DFT results

compound  symmetry  functional  result
LaNi2Sb2  P4/nmm  r2SCAN  reflectance (450 nm) 41 %; reflectance (550 nm) 48 %; reflectance (633 nm) 50 %; reflectance (650 nm) 50 %
CrB2O6  Ibam  HSE06  computed least direct gap 2.74 eV; computed band gap with spin-orbit coupling 2.74 eV